DFT results

Formula  Symmetry  Case  Method  Calculated E_g (direct) [eV]
Pb2AlBiO6  Fm-3m  with the lattice vectors of Ba2AlBiO6  HSE06  1.352